Na₂H₂S in C2/c, no. 15 by WC (remark: doubtful) -> hole eff. mass (directional harmonic avg.) 2.808 m₀